Calculated properties

Task: estimate the DFT-PBEsol result for a Zn<sub>Si</sub> center in 4H-SiC (4H host, defect with net charge -2 on the hexagonal silicon lattice site) (remark: from a small supercell, whose images affect the defect strongly).
Answer: on-site force constant of Zn (softest direction) 12.4 eV/Å², on-site force constant of Zn (intermediate direction) 13.0 eV/Å² and on-site force constant of Zn (stiffest direction) 13.0 eV/Å²